{"formula": "monoclinic TaW2Mo", "sg": "#12", "case": "(100) face", "xc": "r²SCAN", "surface energy [J/m2]": 3.60}
{"formula": "trigonal Li12Zr26N39", "sg": "#147", "case": "(0001) face", "xc": "r²SCAN", "surface energy [J/m2]": 0.73}
{"formula": "cubic ordered Sn0.125Ge0.5Si0.375", "sg": "#215", "case": "(100) face", "xc": "r²SCAN", "remark": "may be polar", "surface energy [J/m2]": 1.13}
{"formula": "Mg5Ag9", "sg": "Cm", "case": "(114) surface", "xc": "r²SCAN", "surface energy [J/m2]": 0.92}
{"formula": "beta-tungsten monoboride", "sg": "#63", "case": "(111) face", "xc": "GGA-PBEsol", "surface energy [J/m2]": 2.60}
{"formula": "Cd14TiTe16", "sg": "P-42m", "case": "(001) surface", "xc": "r²SCAN", "remark": "may be polar", "surface energy [J/m2]": 0.65}
{"formula": "K2SbOF5", "sg": "P4nc", "case": "(100) surface", "xc": "r²SCAN+rVV10", "surface energy [J/m2]": 0.22}
{"formula": "tetragonal Ti2Fe4GeSi", "sg": "#123", "case": "(201) face, spin polarisation off", "xc": "GGA-PBEsol", "remark": "may be polar", "surface energy [J/m2]": 3.20}
{"formula": "rhombohedral Mg5Rh4Hg2", "sg": "#166", "case": "(0001) face, different surface termination", "xc": "r²SCAN", "surface energy [J/m2]": 1.16}
{"formula": "orthorhombic Hg3Zn3Se4S2", "sg": "#43", "case": "(010) face", "xc": "r²SCAN+rVV10", "surface energy [J/m2]": 0.41}
{"formula": "Sc7O6N2", "sg": "Fm-3m", "case": "(100) surface", "xc": "r²SCAN", "surface energy [J/m2]": 1.25}
{"formula": "rhombohedral ordered In0.5Al0.5O", "sg": "#166", "case": "(0001) face", "xc": "r²SCAN", "surface energy [J/m2]": 0.56}
{"formula": "monoclinic NdYB2N4", "sg": "#5", "case": "(20-3) face", "xc": "r²SCAN", "surface energy [J/m2]": 1.50}
{"formula": "tetragonal NbV2Si", "sg": "#131", "case": "(211) face", "xc": "r²SCAN", "surface energy [J/m2]": 2.29}
{"formula": "monoclinic Sr12GdBi10Cu12ScS36", "sg": "#6", "case": "(111) face", "xc": "r²SCAN", "remark": "perhaps lowered by a distortion", "surface energy [J/m2]": 0.51}
{"formula": "cubic Ac2GaAlO6", "sg": "#225", "case": "(211) face", "xc": "r²SCAN", "surface energy [J/m2]": 1.47}